Calculations on the reaction [C7H5O2]* + Ru(EtCp)2 → EtCp* + [C7H5O2]Ru(EtCp) (Ru(EtCp)2 = bis(ethylcyclopentadienyl)ruthenium) at a full inhibitor layer of benzoic acid (bound by PhCOOH + OH* → C7H5O2* + H2O; 3.4 per nm²) on amorphous SiO2 surface with an OH density of 4.1 nm⁻² (1.45 nm² cell, gas at 10 Pa) with transition-state theory on HSE06-D3(BJ)//r2SCAN+rVV10 (remark: not checked against measurements; from a constrained structure, not a true saddle; one patch of a glass that a learned potential made; the final products' energy is unknown; the slab has a lower form; with estimated vibrations) yield a log10 of the net rate per site in s⁻¹ at 150 °C, ignoring competing reactions of -63.7, a log10 of the net rate per site in s⁻¹ at 250 °C, ignoring competing reactions of -52.2 and a log10 of the net rate per site in s⁻¹ at 350 °C, ignoring competing reactions of -44.3.
Calculations on the reaction Ta(NtBu)(NMe2)3 → C10H26N4Ta* + H* (by C-H scission; Ta(NtBu)(NMe2)3 = (tert-butylimido)tris(dimethylamido)tantalum) at a full inhibitor layer of butanethiol (bound by BuSH → C4H9S* + ½ H2; 5.7 per nm²), less one molecule per cell, on bare Ru(0001) slab (1.57 nm² cell) with optB88-vdW//r2SCAN+rVV10 (remark: not checked against measurements; an unconfirmed saddle) yield a transition-state energy relative to the separated reactants of 1.47 eV, an activation barrier from the adsorbed state of 2.50 eV and a ΔETS, inhibited minus uninhibited surface, each at its best site of 4.14 eV.
With transition-state theory on optB88-vdW//r2SCAN+rVV10, we obtain for H2 adsorbed on a full inhibitor layer of benzenethiol (bound by PhSH → C6H5S* + ½ H2; 2.0 per nm²) on bare W(110) (1.48 nm² cell) (remark: r2SCAN+rVV10 missed its lab check on layers' densities and losses) a log10(k_des/s⁻¹) for molecular desorption at 150 °C of 12.5, a log10(k_des/s⁻¹) for molecular desorption at 250 °C of 12.5, a log10(k_des/s⁻¹) for molecular desorption at 350 °C of 12.4 and a log10(k_des/s⁻¹) for molecular desorption at 450 °C of 12.4.
Calculations on the reaction Hf(NMe2)4 → HfC8H24N4(H)* (in which the surface's O-H bond parts, with what it took from the surface in brackets; Hf(NMe2)4 = tetrakis(dimethylamido)hafnium) at a full inhibitor layer of dichlorodimethylsilane (bound by SiMe2Cl2 + H* → SiC2H6Cl* + HCl; 3.3 per nm²), less one molecule per cell, on amorphous HfO2 surface with an OH density of 6.7 nm⁻² (1.19 nm² cell, gas at 10 Pa) with transition-state theory on optB88-vdW//r2SCAN+rVV10 (remark: not checked against measurements; one patch of a glass that a learned potential made; with estimated vibrations) yield a lg(k/s⁻¹) for the reaction starting from the adsorbed state, 250 °C of 1.9.